crystal	symmetry	method	remark	result
cubic TiIrCdAl intermetallic	F-43m	GGA-PBEsol	without LO-TO splitting	highest optical phonon frequency at Γ 269 1/cm
tetragonal BaCdAsH	P4/nmm	HSE	-	calculated smallest valence-to-conduction band gap at the same k-point 1.482 eV; orientationally averaged effective hole mass (harmonic average) 0.459 mₑ; shear modulus (VRH average) 24.95 GPa; aggregate Young's modulus Y (VRH) 61.51 GPa; C11 96.69 GPa; C12 16.50 GPa